We ran DFT (r2SCAN) on Pd$_{6}$Sn$_{2}$Ge [#189] (spin polarization neglected) and found that its theoretical VBM–CBM gap is 0.00 eV.
When ordered Hf$_{0.5}$Zr$_{0.5}$OS [#160] is calculated with hybrid DFT (HSE06), the theoretical VBM–CBM gap is 1.79 eV.
When Nb$_{2}$RuB$_{2}$ [#127] is calculated with DFT (r2SCAN), the theoretical VBM–CBM gap is 0.00 eV.
We ran hybrid DFT (HSE06) on Ni2SbP3 [Pc] and found that its theoretical VBM–CBM gap is 1.13 eV.
We ran hybrid DFT (HSE06) on monoclinic BaCO$_{3}$ and found that its theoretical VBM–CBM gap is 6.27 eV.
When Tl$_{3}$NbO$_{4}$ [#44] is calculated with hybrid DFT (HSE06), the theoretical VBM–CBM gap is 3.57 eV.
We ran hybrid DFT (HSE06) on RbNaPdH$_{2}$ [#129] and found that its theoretical VBM–CBM gap is 0.95 eV.
When MgPtO2(OH)2 [Pm] is calculated with HSE06+D3, the theoretical VBM–CBM gap is 3.69 eV.